DFT results

r2SCAN+rVV10 gives Ba3Zr2O5(O2)2 (space group Cmc21) a net spin moment of 0.0 Bohr magnetons per atom.

r2SCAN meta-GGA gives SrNi2Si2 (space group I4/mmm) a net spin moment of 0.0 Bohr magnetons per atom.